Calculated properties

compound	system	theory	remark	passivation reaction energy (negative if exothermic) exchanging atoms with N2 molecules and graphite (Fermi level at mid-gap of 4H-SiC) [eV]
a Si vacancy with N in place of C beside it near the interface of SiO2 on the polar faces of 4H-SiC	3.2 Å into the 4H-SiC from interface 1, the Si face, (0001), of 4H-SiC against SiO2	HISS	one site in one model; the defect moves or rebonds away from this site; not checked against measurements	-2.84